Simulation summary

Q: What does r2SCAN meta-GGA give for Ba2Pt2In (C2/c, monoclinic)?
A: The mean Bader basin volume (Ba) is 26.7 Å³, the mean Bader basin volume (Pt) is 28.9 Å³ and the mean Bader basin volume (In) is 27.0 Å³.

Q: What does r2SCAN+rVV10 give for TlTe (I4/mcm, tetragonal)?
A: The mean Bader basin volume (Tl) is 29.3 Å³ and the mean Bader basin volume (Te) is 35.9 Å³.

Task: estimate the r2SCAN meta-GGA result for ordered BaGa0.25Al0.75 (Pmm2, orthorhombic).
Answer: mean Bader basin volume (Ba) 34.8 Å³, mean Bader basin volume (Ga) 42.2 Å³ and mean Bader basin volume (Al) 38.8 Å³

Q: What does r2SCAN meta-GGA give for orthorhombic perovskite BaCeO3 (Pnma, orthorhombic)?
A: The mean Bader basin volume (Ba) is 24.2 Å³, the mean Bader basin volume (Ce) is 15.5 Å³ and the mean Bader basin volume (O) is 15.3 Å³.

Q: What does r2SCAN meta-GGA give for Y4Pd (I-42d)?
A: The mean Bader basin volume (Y) is 27.7 Å³ and the mean Bader basin volume (Pd) is 40.2 Å³.

Task: estimate the r2SCAN+U result for Ce2I3Br2 (C2/m, monoclinic).
Answer: mean Bader basin volume (Ce) 23.2 Å³, mean Bader basin volume (I) 47.2 Å³ and mean Bader basin volume (Br) 36.7 Å³

Q: What does r2SCAN+U give for CaCr(PO4)2 (C2/m, monoclinic)?
A: The mean Bader basin volume (Ca) is 12.4 Å³, the mean Bader basin volume (Cr) is 6.8 Å³, the mean Bader basin volume (P) is 2.8 Å³ and the mean Bader basin volume (O) is 14.4 Å³.

Task: estimate the r2SCAN meta-GGA result for TaMoSi (P-62m).
Answer: mean Bader basin volume (Ta) 14.3 Å³, mean Bader basin volume (Mo) 16.0 Å³ and mean Bader basin volume (Si) 15.4 Å³

Task: estimate the r2SCAN meta-GGA result for HoSe2 (P4/nmm).
Answer: mean Bader basin volume (Ho) 15.4 Å³ and mean Bader basin volume (Se) 26.0 Å³

Task: estimate the r2SCAN meta-GGA result for KPb2NpO6 (C2/m).
Answer: mean Bader basin volume (K) 20.3 Å³, mean Bader basin volume (Pb) 26.2 Å³, mean Bader basin volume (Np) 13.3 Å³ and mean Bader basin volume (O) 15.9 Å³

Task: estimate the r2SCAN meta-GGA result for SiO2 (C2/m, monoclinic).
Answer: mean Bader basin volume (Si) 2.7 Å³ and mean Bader basin volume (O) 18.5 Å³

Q: What does r2SCAN meta-GGA give for Zr2Co3Pt (R-3m)?
A: The mean Bader basin volume (Zr) is 13.9 Å³, the mean Bader basin volume (Co) is 13.6 Å³ and the mean Bader basin volume (Pt) is 21.8 Å³.

Task: estimate the r2SCAN+rVV10 result for SrIn2Se2S2 (Cccm).
Answer: mean Bader basin volume (Sr) 19.6 Å³, mean Bader basin volume (In) 18.6 Å³, mean Bader basin volume (Se) 34.6 Å³ and mean Bader basin volume (S) 31.0 Å³

Q: What does r2SCAN meta-GGA give for Sc4Pd3Cu (P4/mmm)?
A: The mean Bader basin volume (Sc) is 11.1 Å³, the mean Bader basin volume (Pd) is 24.9 Å³ and the mean Bader basin volume (Cu) is 22.2 Å³.

Q: What does r2SCAN meta-GGA give for Pd6SiBi2 (Immm, orthorhombic)?
A: The mean Bader basin volume (Pd) is 18.9 Å³, the mean Bader basin volume (Si) is 10.0 Å³ and the mean Bader basin volume (Bi) is 23.0 Å³.

Task: estimate the r2SCAN meta-GGA result for Mg8Pd2Al (C2/m, monoclinic).
Answer: mean Bader basin volume (Mg) 9.1 Å³, mean Bader basin volume (Pd) 50.3 Å³ and mean Bader basin volume (Al) 53.1 Å³